Simulation summary

compound & symmetry & system & method & volume [Å³ per atom] \\
\hline
YCoZn$_{4}$ & F$\bar{4}$3m, no. 216 & at 10 gigapascals & PBEsol & 13.8 \\
IrPt$_{2}$PdSi$_{4}$ & Pm, no. 6 & -1.6% uniaxial strain parallel to [001] & PBEsol & 14.5 \\